| formula | space group | system | functional | electron affinity (EA) [eV] |
|---|---|---|---|---|
| Ba3ScBi3 | P21/c | (100) surface, ending in BaBi over Ba, from the bulk band edges | hybrid DFT (HSE06) | 2.34 |